Calculated properties

crystal  space group  method  result
ordered InTe0.75Se0.25  Pmn2_1  HSE06  theoretical least direct gap 0.77 eV; theoretical band gap with spin-orbit coupling 0.45 eV; theoretical least direct gap with spin-orbit coupling 0.75 eV
rubidium ditungstate  P2_1/c  r2SCAN  cohesive energy with spin-orbit coupling 5.70 eV/atom
PdPtRhW  P4mm  r2SCAN  mean interband ε2 from 800 to 2500 nm 52
O6Rh2Sb  P4_2/mnm  r2SCAN  mean Bader charge (Rh) 1.62 e; mean Bader charge (Sb) 3.05 e; mean Bader charge (O) -1.05 e
H6IrY  R-3m  r2SCAN shifted to the HSE06 gap  onset of direct absorption at 1 per μm 3.79 eV; theoretical onset above band gap 0.93 eV; onset of direct absorption at 10 per μm 3.85 eV; direct absorption at 589 nm 0.00 per μm; efficiency of an ideal solar cell 0.5 μm thick by direct absorption 0.2 %
F6LiRaV  C2  r2SCAN+U  energy above hull 33 meV/atom; density 4.75 g/cm³; formation energy with spin-orbit coupling -3.517 eV/atom
AuF4Pd  C2/c  r2SCAN  elastic constant (C11) 59.5 GPa; elastic constant (C12) 38.3 GPa; elastic constant (C13) 30.4 GPa; elastic constant (C22) 58.9 GPa; elastic constant (C23) 21.2 GPa; elastic constant (C33) 40.2 GPa
InF  P4/nmm  r2SCAN+rVV10  unscreened plasma energy of free electrons 2.33 eV; least unscreened plasma energy over polarisations 1.89 eV; lowest plasmon 0.73 eV; interband onset 1.57 eV; width of clear window above plasmon 0.84 eV; sunlight absorbed by an opaque piece 66 %